Computed values

Within RPA@r2SCAN, B$_4$As$_3$P [P6$_3$mc] is found to have a formation energy referenced to the P63mc phases of BP and BAs of 7.747 meV per atom.